| Crystal | Space group | Case | Theory | Result |
|---|---|---|---|---|
| HgCd3Se4 | P-43m | In on Cd's site | HSE | transition level above valence band (+1/0) 1.07 eV; transition level below conduction band (+1/0) 0.00 eV |
| Fe$_{3}$MnSi$_{8}$ | P4/mmm | (100) face, outermost layer MnFe$_{3}$, subsurface 8 Si and, on the other side, outermost layer 8 Si, subsurface MnFe$_{3}$ | r²SCAN | mean surface energy 2.24 J/m²; mean tensile surface stress averaged over directions 1.0 N/m |
| ZnCdTe$_{2}$ | P$\bar{4}$m2 | (100) face, outermost layer CdTe, subsurface ZnTe, from the bulk band edges | r2SCAN+rVV10 | ionization potential 5.35 eV |
| Sr$_{2}$N | R$\bar{3}$m | (01$\bar{1}$11) face, outermost layer Sr, subsurface Sr, N and Sr | r2SCAN+rVV10 | surface energy 0.65 J/m² |